At the r2SCAN with HSE06 band edges level, a Ti vacancy ($\mathrm{V_{Ti}}$) in Pb$_{4}$ZrTi$_{3}$O$_{12}$ (space group I4mm) (Wyck. 2a, frac. coords. 0 0 0.77) shows an ε(-4/0) − E$_{v}$ of 0.61 eV and an E$_{c}$ − ε(-4/0) of 2.72 eV.

According to HSE06, a Ge vacancy ($\mathrm{V_{Ge}}$) in AgGeSiP$_{3}$ (space group Cm) has an ε(-2/-1) − E$_{v}$ of 0.18 eV and an E$_{c}$ − ε(-2/-1) of 0.13 eV.

At the HSE06 level, Al vacancy in LaAlO3 (space group Cmcm) (site 4c at 0 0.41 0.25) shows an ε(+1/+2) − E$_{v}$ of 1.33 eV.

According to r2SCAN with HSE06 band edges, the O self-interstitial ($\mathrm{O_{i}}$) in Ti$_{3}$GeO$_{8}$ (space group C222) (remark: further charges may be stable) has an ε(+2/+3) − E$_{v}$ of 0.80 eV.

According to HSE06, a terbium-on-copper antisite defect in Tb₃Cu₃Sb₄ (space group I4̄3d) (remark: further charges may be stable; 4f levels left out) has an ε(+1/+2) − E$_{v}$ of 0.46 eV and an E$_{c}$ − ε(+1/+2) of 0.12 eV.

At the r2SCAN with HSE06 band edges level, Eu on the Ba site ($\mathrm{Eu_{Ba}}$) in Ba$_{3}$NF$_{3}$ (space group P2$_{1}$/m) (Wyck. 2e, frac. coords [0.08, 0.25, 0.37]) shows an ε(+1/+2) − E$_{v}$ of 0.28 eV.

At the HSE06 level, a P vacancy ($\mathrm{V_{P}}$) in B$_{6}$P (space group R-3m) shows an ε(0/+1) − E$_{v}$ of 1.12 eV, an E$_{c}$ − ε(0/+1) of 2.10 eV, an ε(-1/0) − E$_{v}$ of 1.28 eV, an E$_{c}$ − ε(-1/0) of 1.93 eV, an ε(-2/-1) − E$_{v}$ of 2.58 eV and an E$_{c}$ − ε(-2/-1) of 0.63 eV.

According to r2SCAN, interstitial Ni in amorphous ZrO2 (mean over sites) (remark: the same calculation in HSE06 failed its lab check; a learned potential made the glass) has an ε(+3/+4) − E$_{v}$ of 0.06 eV and an ε(+2/+4) − E$_{v}$ of 0.26 eV.

At the HSE06 level, interstitial H in Hf2Pd2AlSb (space group I-42d) (remark: further charges may be stable) shows an ε(-1/+1) − E$_{v}$ of 0.61 eV and an E$_{c}$ − ε(-1/+1) of 0.08 eV.

At the r2SCAN+rVV10 with HSE06 band edges level, a H vacancy ($\mathrm{V_{H}}$) in Hg(NO$_{3}$)(OH) (space group P2$_{1}$/c) shows an ε(0/+1) − E$_{v}$ of 1.19 eV, an E$_{c}$ − ε(0/+1) of 2.60 eV, an ε(-1/0) − E$_{v}$ of 1.48 eV and an E$_{c}$ − ε(-1/0) of 2.30 eV.

At the DD-RSH-CAM level, F on S's site in Ag2CdSnSeS3 (space group Cm) (site 2a at 0.86 0 0.72) shows an ε(-1/+1) − E$_{v}$ of 1.35 eV and an E$_{c}$ − ε(-1/+1) of 0.14 eV.

At the r2SCAN with HSE06 band edges level, Ni on the Ga site ($\mathrm{Ni_{Ga}}$) in rhombohedral perovskite LaGaO$_{3}$ (remark: further charges may be stable) shows an ε(+1/+3) − E$_{v}$ of 0.16 eV.

At the DD-RSH-CAM level, F on the O site ($\mathrm{F_{O}}$) in anatase (TiO$_{2}$) (remark: further charges may be stable) shows an ε(0/+1) − E$_{v}$ of 4.65 eV.

According to r2SCAN with HSE06 band edges, interstitial Cr in AgBiCr2O8 (space group I-4) (remark: further charges may be stable; By its imaginary polar vibration the perfect crystal would distort at 0 K, and these numbers are for the undistorted form) has an ε(+5/+6) − E$_{v}$ of 0.18 eV and an E$_{c}$ − ε(+1/+2) of 0.73 eV.

According to DD-RSH-CAM, an interstitial H atom ($\mathrm{H_{i}}$) in Cu$_{4}$SiP$_{8}$ (space group I4$_{1}$/a) has an ε(-1/+1) − E$_{v}$ of 1.09 eV and an E$_{c}$ − ε(-1/+1) of 0.69 eV.

At the DD-RSH-CAM level, vanadium on the Cu site in CuCdAlTe$_{3}$ (space group Cm) shows an ε(0/+1) − E$_{v}$ of 1.84 eV and an E$_{c}$ − ε(0/+1) of 0.05 eV.

At the r2SCAN+rVV10 with HSE06 band edges level, Fe on the Zn site ($\mathrm{Fe_{Zn}}$) in ZnMoTeO$_{6}$ (space group P2$_{1}$2$_{1}$2) shows an ε(+2/+3) − E$_{v}$ of 0.13 eV and an ε(+1/+2) − E$_{v}$ of 0.37 eV.

According to r2SCAN with HSE06 band edges, Ge on the Zn site ($\mathrm{Ge_{Zn}}$) in wurtzite ZnO (remark: further charges may be stable) has an ε(0/+1) − E$_{v}$ of 2.49 eV.

At the DD-RSH-CAM level, an interstitial H atom ($\mathrm{H_{i}}$) in GaAlSb$_{2}$ (space group I-42d) shows an ε(-1/+1) − E$_{v}$ of 0.47 eV and an E$_{c}$ − ε(-1/+1) of 0.99 eV.

According to r2SCAN with HSE06 band edges, a Hf vacancy ($\mathrm{V_{Hf}}$) in rutile HfO$_{2}$ (remark: further charges may be stable) has an ε(-4/+1) − E$_{v}$ of 1.33 eV and an E$_{c}$ − ε(-4/+1) of 4.30 eV.

At the DD-RSH-CAM level, an O vacancy ($\mathrm{Vac_{O}}$) in Na$_{3}$VO$_{4}$·3H$_{2}$O (space group R3) (Wyck. 3a, frac. coords. 0 0 0.81) (remark: further charges may be stable) shows an ε(+1/+2) − E$_{v}$ of 4.76 eV, an E$_{c}$ − ε(+1/+2) of 3.88 eV and an ε(0/+1) − E$_{v}$ of 5.52 eV.

According to HSE06, the O self-interstitial ($\mathrm{O_{i}}$) in Y$_{2}$(CO$_{3}$)$_{3}$ (space group I2$_{1}$3) has an ε(-1/0) − E$_{v}$ of 3.95 eV and an E$_{c}$ − ε(-1/0) of 3.78 eV.

At the r2SCAN with HSE06 band edges level, Fe on the Al site ($\mathrm{Fe_{Al}}$) in La$_{3}$AlO$_{6}$ (space group Cmc2$_{1}$) (remark: further charges may be stable; Its formation energy is below zero at every Fermi level, so either the crystal takes up this defect in bulk, or a competing phase that would limit it isn't listed) shows an ε(+2/+3) − E$_{v}$ of 0.58 eV.

According to HSE06, an interstitial H atom ($\mathrm{H_{i}}$) in 1T-PtS$_{2}$ (remark: further charges may be stable) has an ε(-1/+1) − E$_{v}$ of 0.90 eV and an E$_{c}$ − ε(-1/+1) of 0.32 eV.

According to HSE06, an O vacancy ($\mathrm{V_{O}}$) in two-layer pseudowollastonite (CaSiO$_{3}$) (Wyckoff site 8f, x = 0.23, y = 0.4, z = 0.39) (remark: further charges may be stable) has an ε(+1/+2) − E$_{v}$ of 2.62 eV and an E$_{c}$ − ε(+1/+2) of 3.92 eV.

At the r2SCAN with HSE06 band edges level, W on the Nb site ($\mathrm{W_{Nb}}$) in GeNb$_{2}$O$_{6}$ (space group Cc) (Wyck. 4a, frac. coords. 0.33 0.26 0.02) (remark: further charges may be stable) shows an ε(0/+1) − E$_{v}$ of 2.09 eV and an E$_{c}$ − ε(0/+1) of 0.60 eV.

At the DD-RSH-CAM level, a Te vacancy ($\mathrm{V_{Te}}$) in InTe (space group R-3m) shows an ε(-1/0) − E$_{v}$ of 0.67 eV, an E$_{c}$ − ε(-1/0) of 0.50 eV, an ε(-2/-1) − E$_{v}$ of 0.78 eV and an E$_{c}$ − ε(-2/-1) of 0.39 eV.

According to DD-RSH-CAM, O on Sb's site in Ga2SbAs (space group I-42d) has an ε(-1/+1) − E$_{v}$ of 0.29 eV and an E$_{c}$ − ε(-1/+1) of 0.92 eV.

According to DD-RSH-CAM, the Sn self-interstitial ($\mathrm{Sn_{i}}$) in α-SnSe (space group Pnma) (remark: further charges may be stable) has an ε(0/+2) − E$_{v}$ of 0.73 eV and an E$_{c}$ − ε(0/+2) of 0.24 eV.

At the r2SCAN with HSE06 band edges level, the Mg self-interstitial ($\mathrm{Mg_{i}}$) in MgCd$_{3}$O$_{4}$ (space group Pmmm) (remark: further charges may be stable) shows an ε(0/+1) − E$_{v}$ of 1.28 eV.

According to HSE06, the vacancy–N complex ($\mathrm{V_{O}}$–$\mathrm{N_{O}}$) in α-quartz SiO$_{2}$ (remark: N_O–v_O(+2) is lower with its parts further apart; a lower state of N_O–v_O(+2) may be missing; N_O–v_O(+2) may not be converged; N_O–v_O(+1) is lower with its parts further apart) has an ε(+1/+2) − E$_{v}$ of 1.23 eV and an E$_{c}$ − ε(+1/+2) of 6.58 eV.

At the DD-RSH-CAM level, an O vacancy ($\mathrm{V_{O}}$) in Bi$_{14}$Mo$_{5}$O$_{36}$ (space group C2) (4c site (0.12, 0.78, 0.02)) (remark: further charges may be stable) shows an ε(0/+1) − E$_{v}$ of 3.38 eV and an E$_{c}$ − ε(0/+1) of 0.93 eV.